Simulation summary

formula & symmetry & functional & result \\
\hline
Dy$_2$V$_2$O$_7$ & Fd$\bar{3}$m & r2SCAN meta-GGA & average volume per atom 11.3 Å3/atom \\
Ca$_2$NbO$_4$ & Pbam & r2SCANh & ΔH$_f$ -3.11 eV atom⁻¹ \\